Computed values

When the (11-20) BaPd2Au surface (space group R-3m) (thickness t = 4.6 Å) is calculated with SCAN+rVV10 (remark: doubtful: it includes the strain energy of another functional's geometry), the surface energy is 1.16 J/m².
We ran DFT-LDA on the (10-10) CsKNaP surface (space group P-3m1) (thickness t = 9.0 Å) and found that its surface energy is 0.41 J/m².
We ran DFT (PBEsol) on the (010) surface of Ta11Nb (space group Cmmm) (7.0 Å film) and found that its surface energy is 2.64 J/m².
When the (001) AgCuAu2Sn2 surface (space group Immm) (thickness t = 20.3 Å) is calculated with r2SCAN meta-GGA, the surface energy is 0.74 J/m².